According to r2SCAN, CrSr₂N₃ (P-1, #2) has an electron density of states mass of 3.0 m_e, an effective density of conduction states at 300 K of 1.3e+20 per cm³, a distance to the next conduction band of 0.57 eV, a hole mass of 4.1 m_e, a hole density of states mass of 7.6 m_e and an effective density of valence states at 300 K of 5.3e+20 per cm³.
At the r2SCAN level, NaLiPbO3 (C2/m) shows an electron density of states mass of 0.37 m_e, an effective density of conduction states at 300 K of 5.5e+18 per cm³, a distance to the next conduction band of 2.48 eV, a hole mass of 3.8 m_e, a hole density of states mass of 5.8 m_e and an effective density of valence states at 300 K of 3.5e+20 per cm³.
At the r2SCAN+rVV10 level, Cs₅SbS₄Br₂ (Amm2, #38) shows an electron density of states mass of 2.8 m_e, an effective density of conduction states at 300 K of 1.2e+20 per cm³, a distance to the next conduction band of 1.00 eV, a hole mass of 4.9 m_e, a hole density of states mass of 13 m_e and an effective density of valence states at 300 K of 1.2e+21 per cm³.
At the r2SCAN+rVV10 level, PtKH₂Cl₈ (P-1, #2) shows an electron density of states mass of 13 m_e, an effective density of conduction states at 300 K of 1.2e+21 per cm³, a distance to the next conduction band of its spin of 1.60 eV, a hole mass of 5.4 m_e, a hole density of states mass of 7.1 m_e and an effective density of valence states at 300 K of 4.7e+20 per cm³.
According to r2SCAN+rVV10, CeLa₂Rb₃S₆ (C2/m, #12) has an electron density of states mass of 1.4 m_e, an effective density of conduction states at 300 K of 4e+19 per cm³, a distance to the next conduction band of its spin of 0.06 eV, a distance to the conduction bottom of the other spin of 0.05 eV, a hole density of states mass of 19 m_e and an effective density of valence states at 300 K of 2.1e+21 per cm³.
According to r2SCAN+rVV10, C21H48N3NaZn (P1) has an electron density of states mass of 2.4 m_e, an effective density of conduction states at 300 K of 9.1e+19 per cm³, a distance to the next conduction band of 0.32 eV, a hole mass of 3.3 m_e, a hole density of states mass of 8.2 m_e and an effective density of valence states at 300 K of 5.9e+20 per cm³.
At the r2SCAN+rVV10 level, Cu₂FrICl₂ (P2₁/m, #11) shows an electron density of states mass of 0.36 m_e, an effective density of conduction states at 300 K of 5.3e+18 per cm³, a distance to the next conduction band of 1.05 eV, a hole mass of 3.3 m_e, a hole density of states mass of 3.9 m_e and an effective density of valence states at 300 K of 1.9e+20 per cm³.
According to r2SCAN+rVV10, Rb4SrBr6 (R-3c) has an electron density of states mass of 0.37 m_e, an effective density of conduction states at 300 K of 5.7e+18 per cm³, a distance to the next conduction band of 1.21 eV, a hole mass of 13 m_e, a hole density of states mass of 18 m_e and an effective density of valence states at 300 K of 1.9e+21 per cm³.
At the r2SCAN+rVV10 level, Cs2KSr2Cl7 (I4/mmm) shows an electron density of states mass of 0.46 m_e, an effective density of conduction states at 300 K of 7.8e+18 per cm³, a distance to the next conduction band of 0.62 eV, a hole mass of 6.6 m_e, a hole density of states mass of 9.3 m_e and an effective density of valence states at 300 K of 7.1e+20 per cm³.
According to r2SCAN+rVV10, Cu₂(NO₃)₄·5H₂O (C2/c, #15) has an electron density of states mass of 32 m_e, an effective density of conduction states at 300 K of 4.6e+21 per cm³, a distance to the next conduction band of its spin of 0.00 eV, a hole mass of 4.1 m_e, a hole density of states mass of 9.8 m_e and an effective density of valence states at 300 K of 7.7e+20 per cm³.
At the r2SCAN level, Na3NbS4 (Fdd2) shows an electron density of states mass of 1.5 m_e, an effective density of conduction states at 300 K of 4.6e+19 per cm³, a distance to the next conduction band of 0.04 eV, a hole mass of 12 m_e, a hole density of states mass of 7.2 m_e and an effective density of valence states at 300 K of 4.9e+20 per cm³.
At the r2SCAN+U level, GaFeF₅ (C2/m, #12) shows an electron density of states mass of 0.51 m_e, an effective density of conduction states at 300 K of 9.3e+18 per cm³, a distance to the next conduction band of its spin of 0.66 eV, a hole density of states mass of 40 m_e, an effective density of valence states at 300 K of 6.3e+21 per cm³ and a distance to the next valence band of its spin of 1.70 eV.